Calculations on an O atom (bonded to 2 In and 2 Ga; 2.93 Å from the defect) at an O vacancy holding one H (charge +1; as H on metal; the missing O was bonded to 2 Ga and 1 Zn; nearest metals Ga at 1.8 Å, Zn at 2.0 Å, Ga at 2.8 Å, Zn at 3.2 Å and In at 3.3 Å) in InGaZnO₄ in the amorphous phase with LAK on r²SCAN geometries (remark: such values missed their lab check; a learned potential made the glass) yield a ¹⁷O quadrupolar coupling constant C_Q of 4.74 MHz.